Simulation summary

Th2H2TeSe2 (#166); r2SCAN + SOC; spin-splitting energy ΔE (VB) 0.00 meV; k-linear spin-splitting coefficient of the valence band 0.00 eV Å; spin-splitting energy ΔE (CB) 0.00 meV; conduction-band spin-splitting constant α 0.00 eV Å
La-Cu-Ga compound LaCuGa (#187); DFT-r2SCAN; ρ × λ (worst axis) 29.0 ×10⁻¹⁶ Ω m²
Ba6PtIn2O (Fm-3m); DFT-r2SCAN; reflectance (λ = 450 nm) 31 %; reflectance (λ = 550 nm) 32 %; reflectance (λ = 633 nm) 34 %; reflectance (λ = 650 nm) 35 %
Sr-Ir-In compound SrIrIn4 (#51); DFT-r2SCAN; elastic constant C11 113 GPa; elastic constant C12 48.4 GPa; elastic constant C13 36.9 GPa; elastic constant C22 112 GPa; elastic constant C23 48.4 GPa; elastic constant C33 102 GPa
thiophosphoryl fluoride (#14); r2SCAN+rVV10; mean atomic volume 18 Å^3/atom
Ag3PuCl6 (R-3); r2SCAN+U; ΔHf -1.3 eV per atom
francium manganese chloride Fr2MnCl4 (#139); r2SCAN+U+rVV10; electron effective mass mn* (density of states) 0.38 m₀; conduction-band effective DOS at room temperature 5.8e+18 cm^-3; energy offset of the next same-spin conduction band 0.22 eV; hole effective mass 10 m₀; density-of-states mass md* for holes 8.3 m₀; effective density of states for holes at room temperature 6e+20 cm^-3
Zr3PdPt2ZnAl2 (#38); DFT-r2SCAN; main component Vzz of the EFG tensor at Pd 7.47 ×10²¹ V/m²; ηQ(Pd) 0.31; abs(CQ) for Pd 119 MHz; Pd NQR frequency ν_NQR (highest line) 35.1 MHz; main component Vzz of the EFG tensor at Zn 1.89 ×10²¹ V/m²; ηQ(Zn) 0.80
LiPbMnO4 (Imma); DFT-HSE06; calculated E_gap 1.9 eV
Hf2Zr3N4 (P-3m1); DFT-HSE06; calculated E_gap 0.0 eV
β-indium iodate; r2SCAN+rVV10; E_above_hull 0.0 meV atom⁻¹; cohesive energy per atom 3.17 eV per atom; theoretical density 5.54 g cm⁻³; spin-orbit-corrected formation energy per atom -0.647 eV per atom
chromium vanadium sulfide Cr2V4S9 (#15); DFT-r2SCAN; net magnetization 0.63 T; spin polarization at the Fermi level 100 %